formula  space group  method  remark  ω_max(Γ) [1/cm]
WPt4 intermetallic  I4/m  EAM (force field)  without LO-TO splitting  145
Pt10PbGe  Pmmm  PET-MAD-S 1.6 (machine-learned potential)  without LO-TO splitting  187
La2Cu4P3  I-4m2  MACE-MPA-0 (machine-learned potential)  without LO-TO splitting  334
Cu4Sn2Te5S  Cm  MACE-MPA-0 (machine-learned potential)  without LO-TO splitting  244
Th2FeSnN2As2  P-4m2  MACE-MPA-0 (machine-learned potential)  without LO-TO splitting  497
TaMoNiAl intermetallic  F-43m  SOGGA  without LO-TO splitting  307
Ca2SnN2 (calcium tin nitride)  C2/m  r2SCAN meta-GGA  without LO-TO splitting  532
Ba2HfO4  I4/mmm  DFT (PBEsol)  without LO-TO splitting  546